Computed values

According to rev-vdW-DF2, an ordered monolayer of the carboxylic acid C12H24O2 (R-COOH → RCOO* + H*, R = undecyl, H* on a surface anion) on bare rutile TiO2(110) (3.49 molecules per nm², 2 per cell) (remark: this kind of calculation missed its lab check; sensitive to the slab's thickness; such changes were mostly too negative) has a work function change upon coating (vacuum level shift, no band bending) of -1.22 eV. According to rev-vdW-DF2, an ordered monolayer of the silanetriol C4H12O3Si (O-H* + R-Si(OH)3 → O-Si(OH)2R* + H2O, R = butyl) on 4H-SiC(0001), with one OH on each top Si atom (2-molecule cell, 4.88 molecules/nm²) (remark: this kind of calculation missed its lab check; on the hexagonally stacked one of this polytype's two terraces; such changes were mostly too negative; the silanes aren't cross-linked; the uncoated slab has two close forms, which differ in work function) has a work function change upon coating (vacuum level shift, no band bending) of -0.29 eV. At the optB88-vdW on rev-vdW-DF2 geometries level, an ordered monolayer of the phosphonic acid C8H19O3P (R-PO(OH)2 → RPO3* + H2, R = octyl) on clean Rh(111) (1-molecule cell, 3.22 molecules/nm²) (remark: this kind of calculation missed its lab check; such changes were mostly too negative; noisy by about 0.05 eV) shows a Φ$_{coated}$ − Φ$_{uncoated}$ of -0.79 eV. According to optB88-vdW on rev-vdW-DF2 geometries, an ordered monolayer of C6H6O (R-OH → RO* + H*, R = phenyl, H* on a surface anion) on bare rutile SnO2(110) (3.11 molecules per nm², 2 per cell) (remark: this kind of calculation missed its lab check; sensitive to the slab's thickness; such changes were mostly too negative) has a work function change upon coating (vacuum level shift, no band bending) of -1.25 eV. According to BEEF-vdW on rev-vdW-DF2 geometries, an ordered monolayer of the alcohol C10H5F17O (R-OH → RO* + ½ H2, R = 1H,1H,2H,2H-perfluorodecyl) on clean Ni(111) (1-molecule cell, 2.75 molecules/nm²) (remark: this kind of calculation missed its lab check; such changes were mostly too negative) has a Φ$_{coated}$ − Φ$_{uncoated}$ of -0.05 eV. According to rev-vdW-DF2, an ordered monolayer of the amine C18H39N (R-NH2 → RNH2*, R = octadecyl) on adsorbate-free AlN(10$\bar{1}$0) (2-molecule cell, 4.32 molecules/nm²) (remark: this kind of calculation missed its lab check; such changes were mostly too negative; protons moved, so the layer isn't quite the equation's product) has a work function change upon coating (vacuum level shift, no band bending) of -0.51 eV. At the optB88-vdW on rev-vdW-DF2 geometries level, an ordered monolayer of the carboxylic acid C19H38O2 (R-COOH → RCOO* + H*, R = octadecyl, H* on a surface anion) on bare GaN(10-10) (3.04 molecules per nm², 1 per cell) (remark: this kind of calculation missed its lab check; such changes were mostly too negative) shows a work function change upon coating (vacuum level shift, no band bending) of -1.28 eV.